crystal	case	method	remark	result
Ru(EtCp)2 adsorbed on amorphous SiO2 with 2.1 OSiMe3 and 2.1 OH per nm²	coverage 0.69 per nm², intact	RPBE-D3//r2SCAN+rVV10	not checked against measurements; one small patch, and a learned potential made the glass	adsorption energy, defined as E(adsorbate/surface) − E(surface) − E(free adsorbate) -0.77 eV
low-density non-crystalline InGaZnO₄ (mass density 5.24 g/cm³)	O atom (bonded to 2 Ga and 1 Zn at 1.81 to 1.97 Å), defect-free, quenched sample 8	HSE06 on r2SCAN geometries	such values missed their lab check; a learned potential made the glass; the sign means little, as η is near 1	nuclear quadrupole coupling constant C_Q of ¹⁷O 4.51 MHz
Si(100)-2×1 surface saturated with H–Si–Si–NH₂ dimers, all oriented the same way within a row	Cl atom (in ClH2Si; bonded to Si) of reacted SiH2Cl2 (split into ClH4NSi (with NH2 from the slab, with no bond to the surface) and Cl (on Si)), coverage 0.85 per nm²	r2SCAN+rVV10	other products may be lower	Cl–Si bond length 2.09 Å; height above the topmost non-hydrogen atom of the adsorbate-free surface 2.0 Å
hydroxylated monoclinic HfO2(-111), with 2.3 terminal OH and 2.3 bridging OH per nm²	MoO2Cl2 adsorbed, 1.31 nm² cell	r2SCAN+rVV10	-	dipole moment change per cell upon adsorption (positive end outward = positive) -0.36 e Å; zero-point vibrational energy correction to E_ads 0.05 eV; ΔS_ads (harmonic, 250 °C, 1 bar) -200 J/(mol K)
reaction Ru(EtCp)2* + O* → Ru(EtCp)* + cyclo[C(CH2CH3)(O)CHCHCHCH]* on Ru(0001)	-	optB88-vdW//rev-vdW-DF2	this method puts whole depositions too far uphill	ΔE_r (each adsorbed species calculated separately) -0.78 eV